First-principles data

Calculations on the (110) surface of ordered Mg0.8Zn0.2O (space group #139) (4.2 Å film) with PBEsol yield an E_surf of 0.95 J m⁻².

With PBE, we obtain for the (001) surface of RuCoSi2 (space group #4) (9.1 Å film) (remark: doubtful: it includes the strain energy of another functional's geometry) an E_surf of 1.86 J m⁻².

Calculations on the (010) surface of PtCu3 (space group C2/m) (8.1 Å film) with PBEsol yield an E_surf of 2.04 J m⁻².

Calculations on the (0001) surface of hexagonal close-packed Lu (8.0 Å film) with PET-MAD-S 1.6 (machine-learned potential) yield an E_surf of 1.26 J m⁻².

Calculations on the (001) surface of Li4PH (space group #88) (15.1 Å film) with r2SCAN yield an E_surf of 0.73 J m⁻².

Calculations on the (010) surface of PtPdGeSi (space group #26) (18.3 Å film) with r2SCAN yield an E_surf of 1.62 J m⁻².

Calculations on the (11-20) surface of CoAuTl2Al2 (space group #166) (8.4 Å film) with PBEsol (remark: doubtful: it includes the strain energy of another functional's geometry) yield an E_surf of 1.09 J m⁻².

Calculations on the (10-10) surface of PdNi2 (space group #164) (4.6 Å film) with PBE yield an E_surf of 1.80 J m⁻².

Calculations on the (11-20) surface of α-GeTe (6.2 Å film) with optB88-vdW (remark: doubtful: it includes the strain energy of another functional's geometry) yield an E_surf of 0.51 J m⁻².

Calculations on the (11-20) surface of ScAlSb2 (space group #160) (8.9 Å film) with PBE (remark: doubtful: the cells may differ in a second way, such as a distortion that only some of them made, so their differences needn't come from the stated change) yield an E_surf of 0.35 J m⁻².

Calculations on the (11-20) surface of Cd3SeTe2 (space group #156) (6.7 Å film) with LDA yield an E_surf of 0.38 J m⁻².

Calculations on the (010) surface of ordered Ta0.5Nb0.5WO4 (space group #35) (7.0 Å film) with PBE (remark: doubtful: it includes the strain energy of another functional's geometry) yield an E_surf of 1.20 J m⁻².